DFT results

tetragonal SnO(001)/tetragonal Ba2ZrO4(001) heterointerface / r²SCAN+rVV10 with HSE06 band edges / VBM of SnO relative to Ba2ZrO4 0.745 eV / CBM of SnO relative to Ba2ZrO4 -3.62 eV
trigonal HfSe2(0001)/cubic Si(111) heterointerface, coincidence cell 2 / r²SCAN+rVV10 with HSE06 band edges / VBM of HfSe2 relative to Si -0.128 eV / CBM of HfSe2 relative to Si -0.245 eV
F-43m ZnSe(110) on Pm-3m SrZrO3(100), fit 3 / r²SCAN+rVV10 with HSE06 band edges / VBM of ZnSe relative to SrZrO3 1.91 eV / CBM of ZnSe relative to SrZrO3 -0.597 eV
tetragonal GeO2(110)/hexagonal MoS2(0001) heterointerface / r²SCAN+rVV10 with HSE06 band edges / VBM of GeO2 relative to MoS2 -3.75 eV / CBM of GeO2 relative to MoS2 -1.45 eV